Simulation summary

We ran hybrid DFT (HSE06) on substitutional N on an O site with added F near the amorphous Al2O3/amorphous InGaZnO4 interface (6.5 Å deep in a-InGaZnO4, measured from interface 1) (remark: one site in one model; its depth differs with its charge) and found that its integrated spin density in charge state +4 is 0.00 μ_B. We ran hybrid DFT (HSE06) on an N vacancy near the interface of Si2N2O on Si(001) (1.7 Å into the amorphous Si2N2O from interface 2, at a site bonded to 3 Si) (remark: one site in one model) and found that its integrated spin density in charge state 0 is 1 μ_B, its shortest Si-Si distance across the vacancy in charge state 0 is 2.38 Å and its largest Hirshfeld atomic magnetic moment, on Si, in charge state 0 is 0.55 μ_B. When a Ga dangling bond (backed by three N) near the interface of Al2O3 on Al0.25Ga0.75N(0001) (0.8 Å into the Al0.25Ga0.75N from interface 1, the Ga face, (0001), of Al0.25Ga0.75N against Al2O3) is calculated with hybrid DFT (HSE06) (remark: one site in one model), the integrated spin density in charge state -1 is 0.00 μ_B, the Ga–N bond length, the shortest bond of the Ga atom, in charge state -1 is 2.126 Å and the q_IAO(Ga), charge state -1 is 0.32 e. We ran hybrid DFT (HSE06) on oxygen vacancy near the a-HfO2/a-InGa3Zn2O8 interface (4.0 Å deep in the a-InGa3Zn2O8 layer measured from interface 2, bonded to 1 Ga and 3 In) (remark: one site in one model; the defect moves or rebonds away from this site) and found that its integrated spin density in charge state +1 is 1 μ_B, its shortest distance between neighboring atoms across the vacancy, Ga-In, charge state +1 is 3.44 Å and its largest Hirshfeld atomic magnetic moment, on In, in charge state +1 is 0.30 μ_B. We ran hybrid DFT (HSE06) on oxygen vacancy near the a-SiO2/a-InGaZnO4 interface (a-InGaZnO4 side, 1.2 Å from interface 2, site with 3 In nearest neighbors) (remark: one site in one model) and found that its integrated spin density in charge state 0 is 0.00 μ_B and its shortest In-In distance across the vacancy in charge state 0 is 2.79 Å. When OH occupying one sulfur site in suspended monolayer GaS is calculated with hybrid DFT (HSE06) (remark: such sites, shapes and spins missed their lab check), the total spin moment, charge state +1 is 0.0 μ_B, the total spin moment, charge state 0 is 1 μ_B and the total spin moment, charge state -1 is 0.0 μ_B. When an O vacancy near the SiO2/strained-Si0.75Ge0.25(001) interface, strain set by Si (a-SiO2 side, 0.7 Å from interface 2, site with 2 Si nearest neighbors) is calculated with hybrid DFT (HSE06) (remark: one site in one model), the integrated spin density in charge state +2 is 0.00 μ_B and the shortest Si-Si distance across the vacancy in charge state +2 is 4.74 Å. We ran hybrid DFT (HSE06) on missing O atom with N added, near the boundary of amorphous HfO2 on amorphous In3GaZn2O8 (0.5 Å deep in a-In3GaZn2O8, measured from interface 2) (remark: one site in one model) and found that its integrated spin density in charge state +3 is 2 μ_B, its N–O bond length, the shortest bond of the N atom, in charge state +3 is 1.242 Å, its q_IAO(N), charge state +3 is -0.24 e and its largest Hirshfeld atomic magnetic moment, on N, in charge state +3 is 0.99 μ_B. We ran hybrid DFT (HSE06) on an adatom of Ti on the Se face of free-standing Janus 2H-WSSe monolayer (remark: the same atoms are lower as another defect; such sites, shapes and spins missed their lab check) and found that its total spin moment, charge state +2 is 2 μ_B, its d_NN(Ti–Se), q = +2 is 2.53 Å, its height of titanium above the surface atomic plane of the 2D layer (charge state +2) is 1.61 Å, its Bader partial charge on the Ti atom, cell charge +2 is 1.36 e, its total spin moment, charge state +1 is 3 μ_B and its d_NN(Ti–Se), q = +1 is 2.63 Å. We ran hybrid DFT (HSE06) on W on Se's site in free-standing monolayer 2H-WSe2 (remark: such sites, shapes and spins missed their lab check) and found that its total spin moment, charge state +2 is 0.0 μ_B, its total spin moment, charge state +1 is 1 μ_B, its total spin moment, charge state 0 is 2 μ_B and its total spin moment, charge state -1 is 1 μ_B. When Au_Pd point defect in a free-standing Cairo-pentagonal PdS2 monolayer is calculated with hybrid DFT (HSE06) (remark: such sites, shapes and spins missed their lab check), the total spin moment, charge state +1 is 0.0 μ_B, the d_NN(Au–S), q = +1 is 2.37 Å, the Bader partial charge on the Au atom, cell charge +1 is 0.43 e, the total spin moment, charge state 0 is 1 μ_B, the d_NN(Au–S), q = 0 is 2.42 Å and the Bader partial charge on the Au atom, cell charge 0 is 0.36 e. We ran hybrid DFT (HSE06) on Si substitutional at the Ga site of freestanding single-layer GaSe (remark: such sites, shapes and spins missed their lab check) and found that its total spin moment, charge state -1 is 0.0 μ_B, its d_NN(Si–Ga), q = -1 is 2.37 Å and its Bader partial charge on the Si atom, cell charge -1 is 0.62 e. We ran hybrid DFT (HSE06) on interstitial H near the interface of amorphous HfO2 on amorphous InGaZn4O7 (0.5 Å into the amorphous InGaZn4O7 from interface 2, bonded to 1 O at charge +1, bonded to 2 Zn at charge -1) (remark: one site in one model; its depth differs with its charge) and found that its integrated spin density in charge state -1 is 0.00 μ_B, its H–Zn bond length, the shortest bond of the H atom, in charge state -1 is 1.655 Å and its q_IAO(H), charge state -1 is -0.52 e. When free-standing 1T-HfSe2 monolayer with F at the Se site is calculated with hybrid DFT (HSE06) (remark: a carrier spreads over the cell; such sites, shapes and spins missed their lab check), the total spin moment, charge state 0 is 1 μ_B, the d_NN(F–Hf), q = 0 is 2.18 Å and the Bader partial charge on the F atom, cell charge 0 is -0.83 e. When a single oxygen vacancy flanked by 2 N that substitute for 2 O, near the interface of amorphous Al2O3 on amorphous InGa3Zn2O8 (0.7 Å deep in a-Al2O3, measured from interface 1) is calculated with hybrid DFT (HSE06) (remark: one site in one model), the integrated spin density in charge state 0 is 0.00 μ_B. When a Si dangling bond (backed by two Si and one O) with added H near the interface of HfO2/SiO2 on Si(001) (model 2) (0.6 Å into the Si from interface 1, the upper (001) face of Si against SiO2) is calculated with hybrid DFT (HSE06) (remark: one site in one model), the integrated spin density in charge state 0 is 0.00 μ_B.